First-principles data

crystal & symmetry & system & theory & result \\
\hline
CH2CHCCH adsorbed on Cu(111) & - & - & rev-vdW-DF2 & smallest bond length between C of the adsorbate and Cu of the surface 2.03 Å; length of the longest C-H bond within the adsorbed species 1.10 Å; d_max(C-C) within the adsorbate 1.47 Å \\
GaInZnO₄ & R3m, No. 160 & platinum substitutional on gallium & DD-RSH-CAM & E_ZPL (electron capture, initial charge +1) 2.56 eV; Franck–Condon shift for electron capture at charge +1 1.10 eV; average vibrational quantum for electron capture by a centre of charge +1 76 meV; Huang–Rhys factor S (lower bound, electron capture, q = +1) 14.5; classical CC-diagram barrier to nonradiative electron trapping by a defect of charge +1 0.48 eV; emission maximum assuming radiative electron capture by a center of charge +1 1.46 eV \\